| Formula | Symmetry | System | Method | Result | observed |
|---|---|---|---|---|---|
| Ag2Pd5Si3 | Cm, monoclinic | - | DFT-r2SCAN | D_calc 9.17 g/cm³; decomposition energy (negative if stable) 46 meV/atom; atomisation energy per atom 4.49 eV atom⁻¹; density of states at the Fermi level 0.23 per eV per atom | - |
| MgAl2SbAsSe4 | P3m1 | - | vdW-DF3-opt2 | D_calc 4.26 g/cm³; decomposition energy (negative if stable) 40 meV/atom | - |
| AlMgCuTe3 | P21/c, monoclinic | - | r²SCAN+rVV10 | D_calc 5.15 g/cm³; decomposition energy (negative if stable) 96 meV/atom; atomisation energy per atom 3.38 eV atom⁻¹ | - |
| BiAsS3 | P21 | - | r²SCAN+rVV10 | D_calc 4.83 g/cm³; decomposition energy (negative if stable) 38 meV/atom; atomisation energy per atom 3.24 eV atom⁻¹ | - |
| BaFe2O4 | R-3m | - | r²SCAN+U | D_calc 4.78 g/cm³; decomposition energy (negative if stable) 106 meV/atom | BaFe2O4 (hexagonal, P63/mmc): density = 4.78 g/cm³ (298 K, X-ray) |
| pyrochlore AgSbO3 | - | - | DFT-r2SCAN | D_calc 6.78 g/cm³; decomposition energy (negative if stable) -54 meV/atom; atomisation energy per atom 3.94 eV atom⁻¹ | - |
| GaMo2NbB4 | Pmmm, orthorhombic | - | DFT-r2SCAN | D_calc 7.97 g/cm³; atomisation energy per atom 6.16 eV atom⁻¹; density of states at the Fermi level 0.28 per eV per atom | - |
| BiCuC2O6 | P21, monoclinic | - | DFT-r2SCAN | D_calc 5.09 g/cm³; decomposition energy (negative if stable) 44 meV/atom; atomisation energy per atom 5.09 eV atom⁻¹ | - |
| MgSmBa2N3 | P3m1, trigonal | - | DFT-r2SCAN | D_calc 5.65 g/cm³; decomposition energy (negative if stable) 95 meV/atom; density of states at the Fermi level 0.28 per eV per atom | - |
| W3Zr2B3 | Cmcm, orthorhombic | - | DFT-r2SCAN | D_calc 12.17 g/cm³; decomposition energy (negative if stable) 84 meV/atom; atomisation energy per atom 7.27 eV atom⁻¹; density of states at the Fermi level 0.25 per eV per atom | - |
| LiRbCl2 | Cmcm, orthorhombic | - | DFT-r2SCAN | D_calc 2.53 g/cm³; decomposition energy (negative if stable) -4 meV/atom; atomisation energy per atom 3.39 eV atom⁻¹ | - |
| InGaGe2Te | I-4m2 | - | r²SCAN+rVV10 | D_calc 5.47 g/cm³; decomposition energy (negative if stable) 47 meV/atom; atomisation energy per atom 3.39 eV atom⁻¹ | - |
| SnGa2ZnO6 | R3, rhombohedral | no spin | DFT-r2SCAN | D_calc 6.67 g/cm³; atomisation energy per atom 4.63 eV atom⁻¹ | - |
| CrZrGe2 | Pbam, orthorhombic | no spin | DFT-r2SCAN | D_calc 7.58 g/cm³; atomisation energy per atom 4.65 eV atom⁻¹; density of states at the Fermi level 0.509 per eV per atom | - |
| AlPO4 | P2, monoclinic | - | DFT-r2SCAN | D_calc 2.38 g/cm³; decomposition energy (negative if stable) 207 meV/atom; atomisation energy per atom 5.71 eV atom⁻¹ | AlPO4 (berlinite (trigonal), P3121): density = 2.62 g/cm³ (from lattice parameters) |
| NbAuMnS4 | I222, orthorhombic | - | r²SCAN+rVV10 | D_calc 4.70 g/cm³; decomposition energy (negative if stable) 184 meV/atom; atomisation energy per atom 4.47 eV atom⁻¹ | - |
| NiSb3O6 | P-1, triclinic | - | r²SCAN+U+rVV10 | D_calc 5.98 g/cm³; decomposition energy (negative if stable) 43 meV/atom | - |
| Sr4O3 | P4/nmm, tetragonal | - | DFT-r2SCAN | D_calc 4.16 g/cm³; decomposition energy (negative if stable) 46 meV/atom; atomisation energy per atom 4.75 eV atom⁻¹; density of states at the Fermi level 0.10 per eV per atom | - |
| Mn6NaN9 | P-62m, hexagonal | - | DFT-r2SCAN | D_calc 3.98 g/cm³; decomposition energy (negative if stable) 374 meV/atom; atomisation energy per atom 4.07 eV atom⁻¹; density of states at the Fermi level 0.38 per eV per atom | - |
| RuNi2Mg2Li3O8 | Fmm2, orthorhombic | - | r²SCAN+U | D_calc 4.76 g/cm³ | - |
| V2O5 | C2/c | - | r²SCAN+rVV10 | D_calc 3.29 g/cm³; decomposition energy (negative if stable) 37 meV/atom; atomisation energy per atom 5.91 eV atom⁻¹ | V2O5 (Pmmn): cohesive energy = 5.6292 eV per atom (0 K); V2O5 (orthorhombic, Pmmn): density = 3.35 g/cm³ |
| Al3Er2N5 | Cmc21, orthorhombic | no spin | DFT-r2SCAN | D_calc 6.48 g/cm³ | - |
| RuFeNiMgO6 | R3, rhombohedral | - | DFT-r2SCAN | D_calc 5.49 g/cm³; atomisation energy per atom 5.08 eV atom⁻¹ | - |
| HfMn3SrN5 | Cmcm, orthorhombic | - | DFT-r2SCAN | D_calc 6.50 g/cm³; atomisation energy per atom 5.13 eV atom⁻¹; density of states at the Fermi level 0.06 per eV per atom | - |